Computed values

| Crystal | Space group | Case | Theory | Result |
|---|---|---|---|---|
| Ag6SiCrO8 | R3, No. 146 | - | GGA-PBEsol | calculated direct gap E_g,dir 1.012 eV |
| ordered InSbSe0.5STe1.5 | - | 2D form, constrained to the Bi2Sb2SeS2Te3 lattice | GGA-PBEsol | WF 5.3 eV |